Simulation summary

GaCoF₆ (space group R3̄, rhombohedral)
functional: PET-OMat-S (machine-learned potential)
remark: without LO-TO splitting
top zone-centre optical mode: 624 cm^-1

K₂CaI₄ (space group I4/mmm, tetragonal)
functional: DFT-LDA
remark: without LO-TO splitting
top zone-centre optical mode: 222 cm^-1

MnCo₄Al₂Cd (space group Pmmm, orthorhombic)
functional: DFT (PBEsol)
remark: without LO-TO splitting
top zone-centre optical mode: 346 cm^-1

NaNCO (space group R3m), at 4 GPa
functional: DFT (PBEsol)
remark: without LO-TO splitting
top zone-centre optical mode: 2314 cm^-1

NaAgRuCl₆ (space group P312, trigonal)
functional: MACE-MPA-0 (machine-learned potential)
remark: without LO-TO splitting
top zone-centre optical mode: 294 cm^-1

C₁₂H₄Br₄O₂ (space group P2₁/c, monoclinic)
functional: HSE06+D3(BJ)
remark: without LO-TO splitting
top zone-centre optical mode: 3246 cm^-1

Ti2Zr2O (space group P4/mmm)
functional: SevenNet-0 (machine-learned potential)
remark: without LO-TO splitting
top zone-centre optical mode: 469 cm^-1

ScGaGe (space group Cmcm, orthorhombic)
functional: DFT (PBEsol)
remark: without LO-TO splitting
top zone-centre optical mode: 251 cm^-1

Ru₈Cu (space group I4/mmm, tetragonal)
functional: DFT (PBEsol)
remark: without LO-TO splitting
top zone-centre optical mode: 250 cm^-1

TaNb₄TiC₃ (space group Cm, monoclinic)
functional: SevenNet-0 (machine-learned potential)
remark: without LO-TO splitting
top zone-centre optical mode: 619 cm^-1

CaBeSbH (space group P3m1, trigonal)
functional: SevenNet-0 (machine-learned potential)
remark: without LO-TO splitting
top zone-centre optical mode: 1281 cm^-1

C₂₆H₂₈N₄O₂ (space group P2₁/c, monoclinic)
functional: PET-OMat-S+D3(BJ) (machine-learned potential)
remark: without LO-TO splitting
top zone-centre optical mode: 3130 cm^-1

K₂AgAuTe₂ (space group P6̄m2, hexagonal)
functional: MACE-MPA-0 (machine-learned potential)
remark: without LO-TO splitting
top zone-centre optical mode: 144 cm^-1

Sr₂FeCuP₂ (space group P6̄m2, hexagonal)
functional: DFT (PBEsol)
remark: not the ground state; without LO-TO splitting
top zone-centre optical mode: 338 cm^-1

HfMn₂Sb₂ (space group I4/mmm, tetragonal)
functional: SevenNet-0 (machine-learned potential)
remark: without LO-TO splitting
top zone-centre optical mode: 224 cm^-1

Ti₅C₄N (space group Immm, orthorhombic)
functional: MACE-MPA-0 (machine-learned potential)
remark: without LO-TO splitting
top zone-centre optical mode: 668 cm^-1

IrAgPtNiAl₄ (space group Pmmm, orthorhombic)
functional: DFT (PBEsol)
remark: without LO-TO splitting
top zone-centre optical mode: 402 cm^-1

Zr₄Cu₃ (space group I4/mmm, tetragonal)
functional: PET-OMAD-S (machine-learned potential)
remark: without LO-TO splitting
top zone-centre optical mode: 219 cm^-1

Hf₄TiCr (space group Amm2, orthorhombic)
functional: PET-OMat-S (machine-learned potential)
remark: without LO-TO splitting
top zone-centre optical mode: 213 cm^-1

C₁₀H₁₂N₂O₈S₂ (space group P1̄, triclinic), under 1 GPa pressure
functional: PET-OMAD-S+D3(BJ) (machine-learned potential)
remark: without LO-TO splitting
top zone-centre optical mode: 3168 cm^-1

Ta₄VCr₅ (space group P4/mmm, tetragonal)
functional: MACE-MPA-0 (machine-learned potential)
remark: without LO-TO splitting
top zone-centre optical mode: 276 cm^-1

KTlBiH (space group P3m1)
functional: PET-OMat-S (machine-learned potential)
remark: without LO-TO splitting
top zone-centre optical mode: 1115 cm^-1

Bi₂InS₄I (space group C2/m, monoclinic)
functional: PET-MAD-S 1.6 (machine-learned potential)
remark: without LO-TO splitting
top zone-centre optical mode: 283 cm^-1

Mg₂Hg₂SSe₃ (space group R3m, rhombohedral)
functional: PET-OMat-S (machine-learned potential)
remark: without LO-TO splitting
top zone-centre optical mode: 341 cm^-1

Ti₅NbNi₆ (space group Immm, orthorhombic)
functional: DFT (PBEsol)
remark: without LO-TO splitting
top zone-centre optical mode: 306 cm^-1

Ca2ZrTaO6 (space group Fm-3m)
functional: SevenNet-l3i5 (machine-learned potential)
remark: without LO-TO splitting
top zone-centre optical mode: 835 cm^-1

Cd₄AgAl₃ (space group P4/mmm, tetragonal)
functional: PET-MAD-S 1.6 (machine-learned potential)
remark: without LO-TO splitting
top zone-centre optical mode: 222 cm^-1

Zr₆CBi (space group R3̄, rhombohedral)
functional: hybrid DFT (HSE06)
remark: without LO-TO splitting
top zone-centre optical mode: 614 cm^-1

RbNaIrF₆ (space group P312, trigonal)
functional: DFT (r2SCAN)
remark: without LO-TO splitting
top zone-centre optical mode: 601 cm^-1

KNaMgCdBi2 (space group Pmm2)
functional: MACE-MPA-0 (machine-learned potential)
remark: without LO-TO splitting
top zone-centre optical mode: 194 cm^-1

TiNbPt14 (space group P-1)
functional: SevenNet-0 (machine-learned potential)
remark: without LO-TO splitting
top zone-centre optical mode: 170 cm^-1

MnCo2InN (space group P4/mmm)
functional: DFT (PBEsol)
remark: without LO-TO splitting
top zone-centre optical mode: 532 cm^-1